{"compound": "SiGe", "space_group": "P-6m2, hexagonal", "system": "manganese on the silicon site, 1 out of 18", "method": "RPBE", "net spin moment of the cell [μB]": 3, "largest spin moment on one atom [μB]": 3.240}
{"compound": "Mo2S3Se", "space_group": "P-6m2, hexagonal", "system": "neutral molybdenum-on-selenium antisite defect, 36-site supercell", "method": "LDA", "remark": "doubtful: the moment doesn't fit the electron count, so bands are partly filled on this k-mesh", "net spin moment of the cell [μB]": 0.911, "largest spin moment on one atom [μB]": 0.645}
{"compound": "SnMg2GeO6", "space_group": "R3, rhombohedral", "system": "neutral magnesium vacancy defect (site 1 of 2), 40-site supercell", "method": "PBEsol", "net spin moment of the cell [μB]": 2, "largest spin moment on one atom [μB]": 0.268}
{"compound": "GaCoNa2O4", "space_group": "C2/m, monoclinic", "system": "nitrogen on the oxygen site (next to 2 Co and 1 Ga), 1 out of 16", "method": "PBEsol", "net spin moment of the cell [μB]": 1, "largest spin moment on one atom [μB]": 0.300}